[MS1] RuB2 [Pmmn]: density of states N(E) averaged over approximately EF ± 0.4 eV = 0.219 states/eV per atom
[LAK] orthorhombic SrSnS3 [#63], neutral point defect Sr_{i}, supercell size: 30 atoms: calculated largest spacing between adjacent energy levels near the Fermi level = 0.829 eV, calculated electronic gap between occupied and empty levels = 0.000 eV
[HLE16] triclinic CuAgAs2O4 [#1]: average high-frequency dielectric constant = 3.400, n_avg (long-wavelength limit, mean over directions) = 1.844
[HSE06] orthorhombic CsPb2Cl5(100) surface [#71], thickness t = 10.8 Å: calculated direct gap Eg,dir = 4.358 eV
[r2SCAN] monoclinic RbMgAuTe2 [#12]: lattice constant a = 6.821 angstrom, b = 15.28 angstrom, c = 6.640 angstrom
[HSE06] GaAlB2P4 [Cm] (remark: doubtful: it includes the strain energy of another functional's geometry): ΔEf = -0.4 eV/atom
[TM] orthorhombic BaYAgTe3 [#63], point defect Sb_{Te} (3-fold site), 1-in-18 replacement (remark: doubtful: it includes the strain energy of another functional's geometry): substitution energy E_sub = 1.8 eV
[HSE03+SOC] tetragonal ZrNi2Cu(100) surface [#139], thickness t = 7.6 Å: calculated Eg = 0.0 eV
[MS-B86bl] InGaTe2 [P-3m1], sheet, 1 layer (remark: doubtful): conduction band minimum below the vacuum level = 3.9 eV
[r2SCAN] hexagonal VPd3(0001) surface [#194], thickness t = 6.6 Å: average nearest-neighbour interatomic distance = 2.673 angstrom, film thickness t from the outermost nuclear positions = 4.471 angstrom, minimum interatomic distance = 2.632 angstrom
[evGW0@r²SCAN] orthorhombic Ge5Si3 [#38], neutral point defect Si_{Ge} (site 3 of 4), supercell size: 48 atoms: calculated largest spacing between adjacent energy levels near the Fermi level = 0.726 eV, calculated electronic gap between occupied and empty levels = 0.726 eV
[PET-MAD-S 1.6 (machine-learned potential)] monoclinic V8Mo3 [#12]: isotropic shear modulus μ (Hill approximation) = 52.44 GPa, polycrystalline Young's modulus (Hill) = 142.3 GPa, νH = 0.356, longitudinal acoustic velocity (polycrystalline average) = 5.608 km s⁻¹, transverse elastic wave velocity in the polycrystal = 2.648 km s⁻¹, Debye temperature derived from elastic moduli = 367.8 K
[OFR2] Mo2S3Se [P-6m2], neutral Mo interstitial, 36-atom cell: total spin magnetic moment of the cell = 3.999 Bohr magnetons, maximum spin magnetic moment on a single atom = 2.551 Bohr magnetons
[r²SCAN+rVV10] NiFe2Se4 [C2/m] (remark: doubtful): density of states N(E) averaged over approximately EF ± 0.2 eV = 0.634 states/eV per atom, spin polarisation near the Fermi level = 0.48 %, maximum spin magnetic moment on a single atom = 3.010 Bohr magnetons
[r²SCAN+rVV10] Ba2CaPbTi4O12 [Fmm2] (remark: doubtful: the cell and its end members may not have kept one structure): formation energy referenced to the Pmm2 phases of BaPbTi2O6 and BaCaTi2O6 = 1.227 meV atom⁻¹
[r²SCAN-L] NiAs-type SnCu, point defect Pd_{Sn}, 25% Pd doping: density of states N(E) averaged over approximately EF ± 0.4 eV = 0.444 states/eV per atom
[PBEsol] rhombohedral Co5Pd3 [#160]: ΔEf = 0.1 eV/atom
[MACE-MPA-0 (machine-learned potential)] triclinic Cd4HgSeTe4 [#1], point defect Cu_{Cd} (site 4 of 4), 1-in-12 replacement: substitution energy E_sub = 0.7 eV
[OFR2] cubic Pd7Sn [#225]: density of states N(E) averaged over approximately EF ± 0.4 eV = 1.106 states/eV per atom
[r2SCAN] Sn5Si2Ge7 [R3m], neutral Ge vacancy (site 2 of 7), 42-atom cell, from the pure elements (remark: doubtful: a label or description may not fit the structure that was computed): E_form = 0.5 eV
[r2SCAN] tetragonal NbRu3Ge2 [#123]: density of states N(E) averaged over approximately EF ± 0.2 eV = 0.548 states/eV per atom
[MACE-MPA-0 (machine-learned potential)] orthorhombic Hf3RhCo2 [#65]: V/N = 16 A^3/atom
[HSE12s] hexagonal Ni3In(0001) surface, thickness t = 4.2 Å (remark: doubtful): work function Φ = 4.2 eV
[HSE06] trigonal Mo2Zn9Al3 [#164], neutral point defect V_{Zn} (next to 2 Mo and 8 Zn), supercell size: 42 atoms: density of states N(E) averaged over approximately EF ± 0.4 eV = 0.182 states/eV per atom